Simulation summary

* amorphous SiO₂ surface at a coverage of 4.1 F atoms per nm², C atom (bonded to 2 N, and to Si of the surface) of intact adsorbed 1,3-dimethylimidazol-2-ylidene, surface coverage 0.69 nm⁻²: r2SCAN+rVV10 (remark: one small patch, and a learned potential made the glass; the surface is metastable, as it has a lower form) shortest bond length C-N 1.35 Å, longest bond length C-N 1.36 Å, bond length C-Si (to the surface) 2.01 Å, height above the adsorbate-free surface's top heavy atom -1.4 Å